Calculated properties

Compound & Symmetry & Case & Functional & Remark & Result \\
\hline
AlB2-type ZrB2 & - & -1.6% uniaxial strain along [1-100] & r²SCAN & - & lowest Γ-point phonon frequency excluding acoustic modes (imaginary reported as negative) 450.6 cm^-1 \\
cesium cadmium sulfide Cs2CdS2 & No. 72 & +1.6% biaxial strain in the (010) plane & r²SCAN & - & lowest Γ-point phonon frequency excluding acoustic modes (imaginary reported as negative) 37.40 cm^-1; average ε∞ 3.732; n∞ (orientational average) 1.932 \\
H2HgNCl & No. 51 & - & rVV10 & - & lowest Γ-point phonon frequency excluding acoustic modes (imaginary reported as negative) 42.41 cm^-1 \\
W2Co3Al intermetallic & No. 65 & -2.4% biaxial strain in the (001) plane & r²SCAN & - & lowest Γ-point phonon frequency excluding acoustic modes (imaginary reported as negative) 60.61 cm^-1 \\
Ta4Mo3 intermetallic & No. 191 & - & SevenNet-l3i5 (machine-learned potential) & - & lowest Γ-point phonon frequency excluding acoustic modes (imaginary reported as negative) 80.62 cm^-1 \\
LiBiOSe & No. 129 & -2.25% biaxial strain in the (001) plane & r2SCAN+D3(BJ) & - & lowest Γ-point phonon frequency excluding acoustic modes (imaginary reported as negative) 58.38 cm^-1; average ε∞ 7.620; n∞ (orientational average) 2.760; birefringence (ne − no) -0.260 \\
tin cadmium telluride SnCd3Te4 & No. 121 & - & GGA-PBEsol & - & lowest Γ-point phonon frequency excluding acoustic modes (imaginary reported as negative) 24.19 cm^-1; average ε∞ 9.761; n∞ (orientational average) 3.124 \\
calcium magnesium rhodium oxide CaMgRh2O2 & No. 69 & - & SevenNet-l3i5 (machine-learned potential) & doubtful: it relaxed to a cell whose proportions differ from the given one's by over 8% & lowest Γ-point phonon frequency excluding acoustic modes (imaginary reported as negative) -76.93 cm^-1 \\
ScZnGaAl intermetallic & No. 47 & - & SevenNet-l3i5 (machine-learned potential) & - & lowest Γ-point phonon frequency excluding acoustic modes (imaginary reported as negative) 100.3 cm^-1 \\
Na2CsNbO4 & I-42m & - & BLYP+D3(BJ) & - & lowest Γ-point phonon frequency excluding acoustic modes (imaginary reported as negative) 93.40 cm^-1; average ε∞ 2.966; n∞ (orientational average) 1.722; birefringence (ne − no) 0.015 \\
GaAl4P2As3 & Imm2 & - & PET-MAD-S 1.6 (machine-learned potential) & - & lowest Γ-point phonon frequency excluding acoustic modes (imaginary reported as negative) 72.79 cm^-1 \\
zirconium titanium vanadium sulfide ZrTiVS6 & No. 156 & - & HSE06+D3(BJ) & - & lowest Γ-point phonon frequency excluding acoustic modes (imaginary reported as negative) 38.61 cm^-1 \\
Hf2TiTe6 & R-3 & - & rVV10 & - & lowest Γ-point phonon frequency excluding acoustic modes (imaginary reported as negative) 56.79 cm^-1 \\
strontium lithium arsenide SrLiAs & No. 194 & - & HISS & - & lowest Γ-point phonon frequency excluding acoustic modes (imaginary reported as negative) 92.17 cm^-1 \\
MoAgCu2 intermetallic & No. 25 & - & PET-OMAD-S (machine-learned potential) & - & lowest Γ-point phonon frequency excluding acoustic modes (imaginary reported as negative) 30.27 cm^-1 \\
CoPd5 intermetallic & No. 189 & - & MEAM (force field) & - & lowest Γ-point phonon frequency excluding acoustic modes (imaginary reported as negative) 113.1 cm^-1 \\
CdInAlSe3Te & No. 1 & - & r²SCAN & - & lowest Γ-point phonon frequency excluding acoustic modes (imaginary reported as negative) 55.07 cm^-1; average ε∞ 6.539; n∞ (orientational average) 2.557 \\
gold indium silver antimonide Au2InAg2Sb & No. 115 & - & GGA-PBEsol & - & lowest Γ-point phonon frequency excluding acoustic modes (imaginary reported as negative) 37.30 cm^-1 \\
Rb3NbSeTe3 & No. 160 & -1.2% biaxial strain in the (0001) plane & r²SCAN & - & lowest Γ-point phonon frequency excluding acoustic modes (imaginary reported as negative) 37.85 cm^-1; average ε∞ 4.548; n∞ (orientational average) 2.133 \\
antiferroelectric NaCN & - & - & GGA-PBEsol & - & lowest Γ-point phonon frequency excluding acoustic modes (imaginary reported as negative) 69.60 cm^-1 \\
Sr2AuP & R3m & - & PET-OMAD-S (machine-learned potential) & - & lowest Γ-point phonon frequency excluding acoustic modes (imaginary reported as negative) 62.49 cm^-1 \\
HfSi2GeO8 & No. 35 & - & GGA-PBEsol & - & lowest Γ-point phonon frequency excluding acoustic modes (imaginary reported as negative) 50.03 cm^-1 \\
ordered W0.5Mo0.5TiC2 & No. 160 & - & GGA-PBEsol & - & lowest Γ-point phonon frequency excluding acoustic modes (imaginary reported as negative) 80.14 cm^-1 \\
CsZn2GaSe4 & I222 & - & r²SCAN & - & lowest Γ-point phonon frequency excluding acoustic modes (imaginary reported as negative) -34.96 cm^-1; average ε∞ 4.731; n∞ (orientational average) 2.175 \\
titanium aluminum silicide TiAl2Si & No. 139 & - & HSE & - & lowest Γ-point phonon frequency excluding acoustic modes (imaginary reported as negative) 206.7 cm^-1 \\
MnB4 & Pnnm & - & SevenNet-0 (machine-learned potential) & - & lowest Γ-point phonon frequency excluding acoustic modes (imaginary reported as negative) 155.5 cm^-1 \\
Re3Ga intermetallic & No. 225 & on the lattice of Mn3Ga & HSE & - & lowest Γ-point phonon frequency excluding acoustic modes (imaginary reported as negative) -101.3 cm^-1 \\
ordered AlAs0.2Sb0.8 & No. 160 & at 6 GPa & HSEsol & - & lowest Γ-point phonon frequency excluding acoustic modes (imaginary reported as negative) 36.52 cm^-1 \\
Ni2In3 intermetallic & No. 164 & - & r²SCAN & - & lowest Γ-point phonon frequency excluding acoustic modes (imaginary reported as negative) 112.0 cm^-1 \\
ordered SnGe1.5Si0.5N4 & No. 160 & +0.75% uniaxial strain along [0001] & GGA-PBEsol & - & lowest Γ-point phonon frequency excluding acoustic modes (imaginary reported as negative) 116.4 cm^-1; average lattice thermal conductivity at 300 K 13.34 W/(m·K); lattice thermal conductivity perpendicular to the c axis at 300 K 13.44 W/(m·K); κL,c(300 K) 13.13 W/(m·K); lattice thermal conductivity (κxx + κyy + κzz)/3 at 300 K with one isotope per element 13.68 W/(m·K) \\
calcium lanthanum nickel silicide CaLaNi2Si4 & No. 38 & at 6 GPa & GGA-PBEsol & - & lowest Γ-point phonon frequency excluding acoustic modes (imaginary reported as negative) 128.7 cm^-1 \\
Al3P2As & No. 115 & - & PET-OMat-S (machine-learned potential) & - & lowest Γ-point phonon frequency excluding acoustic modes (imaginary reported as negative) 71.45 cm^-1; average lattice thermal conductivity at 300 K 40.15 W/(m·K); lattice thermal conductivity perpendicular to the c axis at 300 K 46.90 W/(m·K); κL,c(300 K) 26.63 W/(m·K); lattice thermal conductivity (κxx + κyy + κzz)/3 at 300 K with one isotope per element 40.15 W/(m·K) \\